Computed values

DFT-r2SCAN run on a-Al₂O₃ covered by Bi₃Fe (remark: a learned potential made the glass; this method failed a lab check: effective work function on HfO₂) finished: effective work function = 4.342 eV
r2SCAN+rVV10 run on film of Sn(100) on NiGe(111) finished: work of separation = 1.33 J/m², work of adhesion (at most twice the metal's surface energy) = 1.19 J/m², contact angle = 0 degrees, spacing = 1.93 Å
dielectric-dependent hybrid r2SCAN run on cadmium fluoride (CdF₂) (Fm3̄m, #225) finished: calculated band gap with spin-orbit coupling = 7.83 eV; vs experiment: band gap 8.0 eV (cubic fluorite)
r2SCAN with HSE06 band edges run on crystalline ScZr on amorphous ZrO2 with 2 O/nm² between them (remark: a learned potential made the glass; doubtful) finished: hole barrier = 4.386 eV
DFT-r2SCAN run on ReSi on diamond(110) finished: interface energy = 4.16 J/m²
r2SCAN+rVV10 with HSE06 band edges run on MoTe₂(001) [P2₁/m] on a CaF₂(111) [Fm3̄m] substrate (remark: this method failed a lab check: a barrier's change between two metals on one substrate) finished: electron barrier = 4.37 eV, hole barrier = 5.12 eV
r2SCAN+rVV10 with HSE06 band edges run on Pm-3n Nb3Sn(100) on P41212 SiO2(001) (remark: this method failed a lab check: a barrier's change between two metals on one substrate) finished: electron barrier = 2.99 eV, hole barrier = 4.56 eV
r2SCAN+rVV10 run on P212121 BaSiO3(001) on Fm-3m CrN(100) finished: work of separation = 0.94 J/m², shortest distance across = 2.07 Å, interface dipole = -1.67 eV